Calculated properties

r2SCAN predicts that LaPt2B2C [I4/mmm] has a shear modulus of 80.1 GPa, a Young's modulus of elasticity of 212 GPa, a Poisson's ratio of 0.32, a density of 11.5 g cm⁻³, a bulk modulus B of 201 GPa and a universal anisotropy index A^U of 0.64.
r2SCAN+rVV10 predicts that Cs₂AsBr₅ [I4mm] has a mh* (ab plane) of 1.4 mₑ.
r2SCAN predicts that LaAu2InAl [P4/nmm] has an interband part of Im ε(ω) at a photon energy of 3 eV of 10 and an interband part of Im ε(ω) at a photon energy of 5 eV of 7.6.
r2SCAN predicts that BaPd₉Ge₂ [I4₁/amd] has a closest Pd–Ge contact distance of 2.57 Å and a closest Ba–Pd contact distance of 3.36 Å.
HSE06 gives Ba₂Sr₃Sn₄ [P2₁/c] a theoretical energy gap of 0.0 eV.
r2SCAN predicts that RuInSn₂ [Cmcm] has a mean atoms-in-molecules (AIM) charge on Ru of -0.82 e, a mean atoms-in-molecules (AIM) charge on In of 0.46 e and a mean atoms-in-molecules (AIM) charge on Sn of 0.18 e.
r2SCAN+rVV10 predicts that ordered BaSe₁.₅S₀.₅ [P1] has a theoretical min. direct gap of 1.31 eV.
HSE06 predicts that K₃CeSb₂O₆ [P3̄m1] has a theoretical energy gap of 2.3 eV.